First-principles data

formula, space group, system, functional, remark, result
intermetallic AuRhCuZn, F-43m, -, DFT-PBEsol, -, C44 104.3 GPa; Drude plasma energy ħω_p averaged over directions 5.347 eV; ρ × λ (directional average) 14.60 10⁻¹⁶ Ω m²; VRH Poisson's ratio 0.364
Cs2CaCd2Se4 (cesium calcium cadmium selenide), C2/m, -, DD-r²SCANH, -, calculated minimum direct energy gap 3.225 eV
intermetallic WNi2, Immm, -, SevenNet-0 (machine-learned potential), without LO-TO splitting, highest-frequency Γ mode without LO–TO splitting 218 cm-1
Al2Si2TeS, P2/m, -, r²SCAN+rVV10, -, theoretical density 3.060 g/cm³; avg. NN distance rNN 2.388 angstrom; lattice parameter a 6.623 angstrom; b 3.860 angstrom; unit cell dimension c 11.83 angstrom; lattice angle β of the conventional cell 104.5 °
Cs3Au2Br, Immm, at 1 GPa, hybrid DFT (HSE06), -, V/N 46.5 Å³/atom
ScIn3O6 (scandium indium oxide), Pmn2_1, -, DFT-PBEsol, -, mean clamped-ion dielectric constant 5.742; static refractive index n(0) averaged over directions 2.396
TiSiO4, Pnc2, -, DD-PBE0, -, calculated bandgap 4.15 eV
AlGa3Se4Te2, Cm, -, DFT (r2SCAN), -, enthalpy of formation -0.64 eV/atom
GaAlAsSb, Pmm2, -, DFT (r2SCAN), -, V/N 25.9 Å³/atom
lead metastannate, R-3, -, DFT (r2SCAN), -, frequency of the lowest Γ-point optical mode (negative values denote imaginary frequencies) 85.97 cm-1; average κL at 300 K 9.721 W/mK; κph(300 K) perpendicular to the c axis 14.01 W/mK; orientation-averaged phonon thermal conductivity at 300 K for isotopically pure material 9.788 W/mK
CsKSb2O4, C2, -, hybrid DFT (HSE06), -, theoretical density 4.201 g/cm³; avg. NN distance rNN 2.175 angstrom; lattice parameter a 7.910 angstrom; b 10.49 angstrom; unit cell dimension c 5.540 angstrom; lattice angle β of the conventional cell 124.4 °
MgCd3STe3, Pm, -, DFT-PBEsol, without LO-TO splitting, highest-frequency Γ mode without LO–TO splitting 309 cm-1
InGa2Al2P5, Imm2, -, PET-MAD-S 1.6 (machine-learned potential), -, enthalpy of formation -0.56 eV/atom
Hf2TaNbC4, Cmmm, -, PET-OMat-S (machine-learned potential), without LO-TO splitting, highest-frequency Γ mode without LO–TO splitting 714 cm-1
InGa2BP4, R3m, -0.5% equibiaxial strain in (0001), DFT (LDA), -, V/N 18.7 Å³/atom
Ti2Pt2S3Se5, Pm, +2.25% uniaxial strain along [001], r²SCAN+D3(BJ), doubtful: so small a gap may close between the k-points, calculated bandgap 0.02 eV